Simulation summary

(10-10)-oriented 2H-aluminum nitride surface, t_film = 8.1 Å | HSE06@PBE | valence band maximum below the vacuum level: 6.57 eV; vs expt.: AlN (P63mc): ionisation energy 9.5 eV (air-exposed epitaxial film, unchanged after sputter and anneal, synchrotron ARUPS)
PbF₄ (lead tetrafluoride) in I4/mmm, no. 139, nanosheet, 3L | HSE06@PBE | calculated direct gap E_g,dir: 4.479 eV
CrSiS₃, nanosheet | rSCAN (remark: not the ground state) | E_vac − E_CBM: 4.80 eV
NaZnH₃ in Pm-3m, no. 221, Mg substituting for Na (Mg_Na), 1-in-8 replacement | DFT-PBE (remark: doubtful: it includes the strain energy of another functional's geometry) | ΔE_sub: 0.54 eV
SnGeSi in P3m1, no. 156, Bi substituting for Sn (Bi_Sn) (next to 4 Si), 1-in-8 replacement | DFT-PBEsol | electronic DOS in a window of about ±0.4 eV centered on the Fermi energy: 0.204 states/eV per atom
(11-20)-oriented Na₃ClI₂ surface in P-3m1, no. 164, t_film = 8.8 Å | BLYP (remark: doubtful: it includes the strain energy of another functional's geometry) | surface energy: 0.13 J m-2
tetrarooseveltite (bismuth(III) arsenate), (001) surface, t_film = 8.9 Å | DFT-PBE | E_vac − E_CBM: 4.74 eV
TiNbSiGe in Cm, no. 8 | DFT (r2SCAN) | lattice parameter along the a axis: 8.847 Å | b: 3.610 Å | lattice parameter c: 4.633 Å
ordered Mg₀.₂₅Zn₀.₇₅O in P-43m, no. 215 | PET-MAD-S 1.6 (machine-learned potential) | average volume per atom: 11.8 Å³/atom
15R-silicon carbide in R3m, no. 160 | DFT-PBE | calculated widest band gap in the vicinity of the Fermi level: 2.029 eV | calculated HOMO-LUMO gap: 2.029 eV; vs expt.: band gap 3.0 eV (15R, indirect)
ε-gallium(II) selenide, nanosheet, 4L | SevenNet-0+D3(BJ) (machine-learned potential) | cleaving energy: 0.32 J m-2
HfTiV₂O₈, nanosheet | RPBE (remark: doubtful) | electronic DOS in a window of about ±0.4 eV centered on the Fermi energy: 0.474 states/eV per atom | spin polarisation near the Fermi level: 99.65 %